Simulation summary

Fe2Hf3Si4 (C2/m), neutral point defect V_Fe, 36 atoms per supercell, pure elements as reference / HSE (remark: doubtful: it includes the strain energy of another functional's geometry) / defect formation energy 0.24 eV
Al4HfZr2C6 (R-3m), neutral point defect V_C (next to 3 Al and 3 Zr), 52 atoms per supercell, pure elements as reference / PET-MAD-S 1.6 (machine-learned potential) / defect formation energy 1.12 eV
MgYSc2O (P4/mmm), neutral point defect V_O, 30 atoms per supercell, pure elements as reference / HSE (remark: doubtful: it includes the strain energy of another functional's geometry) / defect formation energy 6.59 eV
La2BiO5 (C2), neutral point defect V_O (site 4 of 5), 32 atoms per supercell, pure elements as reference / r²SCAN (remark: doubtful: a reported test of magnetic order or of stability may not show what is said of it) / defect formation energy 1.08 eV
Sc6In2N (Fm-3m), neutral Sc vacancy, 36-atom cell, from the pure elements / GGA-PBEsol / defect formation energy 1.90 eV
Ga3AlN3P (Pm), neutral point defect V_Ga (site 3 of 3), 32 atoms per supercell, pure elements as reference / MACE-MPA-0 (machine-learned potential) / defect formation energy 1.63 eV
MgCd5S2Te4 (Cm), neutral point defect V_Te (site 3 of 4), 24 atoms per supercell, pure elements as reference / r²SCAN / defect formation energy 2.70 eV
Pt8Sb (I4/mmm), neutral point defect V_Pt (next to 10 Pt and 2 Sb), in the antimony-rich limit, using a cell of 27 atoms / r²SCAN / defect formation energy 0.00 eV
CoC6N6H3 (P-31m), neutral point defect V_H, 32 atoms per supercell, pure elements as reference / SevenNet-0 (machine-learned potential) / defect formation energy 2.45 eV
Y4AuGaO (P21/m), neutral point defect Ga_Y (next to 1 O), 28 atoms per supercell, pure elements as reference / r2SCAN+SOC (remark: doubtful: it includes the strain energy of another functional's geometry) / defect formation energy 1.33 eV
GaAl4B3N8 (Cm), neutral Al vacancy (site 4 of 4), 32-atom cell, from the pure elements / PET-OMat-S (machine-learned potential) / defect formation energy 8.28 eV
Mg9In2Sn (P4/mmm), neutral Mg vacancy (site 2 of 4), 24-atom cell, from the pure elements / r2SCAN+D3(BJ) / defect formation energy 0.95 eV